InCdBr3 in Pnma, S_Br defect (2-fold site), 1 out of 24 by r2SCAN -> substitution energy E_sub 1.38 eV
Zn2GaMg in P-1 by r²SCAN+D3(BJ) -> density of states within about 0.4 eV of the Fermi energy 0.298 states/eV per atom
TaRu2Pt in P4/mmm, V_Ta^× defect, 32-atom simulation cell, with respect to the elemental phases by PET-OMat-S (machine-learned potential) -> defect formation enthalpy ΔHf 4.58 eV
γ2-Mn5Al8 in R3m, Cu substituting for Mn (next to 7 Al and 5 Mn), 1 in 10 by PBEsol (remark: doubtful) -> density of states within about 0.4 eV of the Fermi energy 0.624 states/eV per atom, electron spin polarization in an energy window around EF -5.91 %, net spin magnetisation per cell 2.765 Bohr magnetons, largest local magnetic moment (spin contribution) 1.300 Bohr magnetons
FePtPd2 in P4/mmm by PBEsol -> density of states within about 0.4 eV of the Fermi energy 1.039 states/eV per atom, electron spin polarization in an energy window around EF -43.28 %, largest local magnetic moment (spin contribution) 3.306 Bohr magnetons
LaBiRu2O6 in R3, neutral Ru vacancy (site 2 of 2), 30-atom cell by PBEsol (remark: doubtful: the average over energy may be far from the value at the Fermi level itself, and can even change the other way) -> density of states within about 0.4 eV of the Fermi energy 0.698 states/eV per atom
Y2NiAl8 in P4/mmm, neutral Al vacancy (site 3 of 3), 33-atom cell, from the pure elements by PBEsol -> defect formation enthalpy ΔHf 1.62 eV
Ti5Zn2Al in I4/mmm, (100) surface, 4.0 Å thick film by PBEsol -> E_surf 1.87 J m⁻²
Ga4Al2PAs5 in R3 by MS2 (remark: doubtful: it includes the strain energy of another functional's geometry) -> ΔHf -0.43 eV/atom
Ag8Cu in C2/m, (100) surface, 8.7 Å thick film by r2SCAN -> average nearest-neighbor distance 2.804 angstrom, distance between the top and bottom atomic planes of the slab 8.018 angstrom, minimum atomic pair distance r_min 2.739 angstrom
Cd5Zn2Te7 in R3m, Bi_Te defect (site 5 of 7), 1 out of 21 by HSE06 -> calculated energy gap between occupied and unoccupied states 0.000 eV
Pt6Cu5Sb in Immm, (001) surface, 5.9 Å thick film by r2SCAN -> E_surf 2.11 J m⁻²
In2S in R-3m, Tl_In defect (3-fold site), 1 out of 16 by r²SCAN+SOC -> substitution energy E_sub 0.19 eV
U2Ir2In in P4/mbm by HSE06 -> magnetization M 0.82 μB per atom
Pd4Ni, (001) film, about 9 Å thick ({100} on the underlying cubic axes), with Pt for the outermost Pd by LDA -> density of states within about 0.2 eV of the Fermi energy 1.886 states/eV per atom, electron spin polarization in an energy window around EF -22.42 %, largest local magnetic moment (spin contribution) 0.736 Bohr magnetons
La4GeP2 in Cmcm by LDA (remark: doubtful: it includes the strain energy of another functional's geometry) -> ΔHf -1.13 eV/atom
RuCoAl2 in Pmm2, Ru_Co^× defect (next to 8 Al, 4 Co and 2 Ru), supercell of 24 atoms by r2SCAN -> density of states within about 0.4 eV of the Fermi energy 0.551 states/eV per atom
Zr2PtPdGa2 in P-6m2, (11-20) surface, 6.7 Å thick film by r²SCAN+SOC -> E_vac − EF 4.56 eV
Ru7B3 in P6_3mc, N_B defect, 1 out of 12 by PBEsol -> substitution energy E_sub 2.04 eV
Nb12InSb3 in Pmmm, V_Nb^× defect (site 3 of 5), 32-atom simulation cell, with respect to the elemental phases by HSE06 (remark: doubtful: it includes the strain energy of another functional's geometry) -> defect formation enthalpy ΔHf 2.42 eV
CuAl5 in P4/mmm, (101) surface, 8.2 Å film by HSE06 -> E_vac − EF 3.86 eV
FePtMn6 in P-6m2 by PBEsol -> volume 10.9 Å^3/atom
ordered Zr0.5Ti1.5CS in P3m1, (11-20) surface, 4.8 Å thick film by PBEsol -> density of states within about 0.2 eV of the Fermi energy 0.484 states/eV per atom
AlSeO4F in P-1, F_i^× defect, supercell of 28 atoms by optPBE-vdW -> net spin magnetisation per cell 1 Bohr magnetons, largest local magnetic moment (spin contribution) 0.527 Bohr magnetons